First-principles data

At the Boltzmann equation in r2SCAN level, ZnBe7O8 in P-4m2, #115 (temperature: 300) shows an orientationally averaged κ_lat at 300 K from r2SCAN of 81.8 W/(m K), a lowest directional κL at 300 K (r2SCAN, phonon BTE) of 18.89 W/(m K), a r2SCAN Boltzmann-transport lattice thermal conductivity anisotropy (highest/lowest direction) at 300 K of 6.00, an average relative linewidth ⟨Γ/ω⟩ at 300 K from the r2SCAN phonon Boltzmann equation of 0.36 % and a ratio of coherence conductivity κc to total lattice thermal conductivity κL at 300 K (BTE with the r2SCAN functional) of 0.49 %.
At the r2SCAN+rVV10 level, La3RuON4 in I4/mcm, #140 shows a heat of formation of -1.52 eV/atom.
According to DFT (r2SCAN), the (0001) face of HoV6Sn6 in P6/mmm, #191 has an E_surf of 1.39 J m-2.
At the DFT (r2SCAN) level, Sr3LaO4 in Pm-3m, #221 shows a heat of formation of -2.94 eV/atom.
According to DFT (r2SCAN), In3O4 in Fd-3m, #227 has a ΔR between polarizations at 633 nm of 0 points and a red-green coordinate a* minus yellow-blue coordinate b* of 5.0.
According to Boltzmann equation in r2SCAN, with Bi's mass set to 138.9, Ca2BiTaO6 in P21, #4 (temperature: 300, mass of: Bi, mass: 138.9) has an off-diagonal share of the phonon thermal conductivity at 300 K from r2SCAN Boltzmann transport with one atomic species assigned a different mass of 25.43 %, a Γ_4ph/Γ_total of heat-carrying phonons at 300 K (r2SCAN, BTE, mass of one element changed) of 13.7 %, a mean free path above which phonons carry half of the heat at 300 K (Boltzmann transport equation, r²SCAN, altered mass for one element) of 27.2 nm, an a-axis lattice thermal conductivity κ_lat at 300 K with mass substitution on one element (r2SCAN, phonon BTE) of 2.31 W/(m K), a κL along b at 300 K (r2SCAN, phonon BTE, modified mass for one element) of 2.12 W/(m K) and a phonon thermal conductivity in the c direction at 300 K from the BTE with r2SCAN force constants and one element assigned a different mass of 2.21 W/(m K).
At the r2SCAN+rVV10 level, In4Al15BAs20 in P1, #1 shows an elastic shear modulus of 42 GPa and a Young's modulus of 105 GPa.
According to DFT-PBEsol, Ac2MgIn in Fm-3m, #225 has a density ρ of 7.47 g/cm³, an energy relative to the most stable decomposition products of 29 meV per atom and a N(EF) of 0.93 per eV per atom.
At the a photodiode's simulation (drift-diffusion, with HSE06's gap and carriers and r2SCAN+rVV10's spectrum) level, RuAs4 in P-1, #2 (wavelength: 980, thickness: 1000, diameter: 20, bias: 1, gap: HSE06, bands: hse06) shows a QE at 980 nm of 0.00 % and a bandwidth-efficiency product (BEP) of 0.00 GHz.
At the DFT (r2SCAN) level, BaIrSi3 in I4mm shows an elastic shear modulus of 57 GPa and a Young's modulus of 146 GPa.
At the DFT (r2SCAN) level, Co2AlB2 in Cmmm shows a bulk modulus K of 229 GPa.
At the Boltzmann equation in the hybrid HSE06 level, CuTa2O6 in P21/c, #14 (temperature: 300) shows a mean fractional phonon linewidth ⟨Γ/ω⟩ at T = 300 K from HSE06 of 3.6 % and a coherence (tunnelling) conductivity normalised to total κL at 300 K (HSE06 + BTE) of 15.73 %.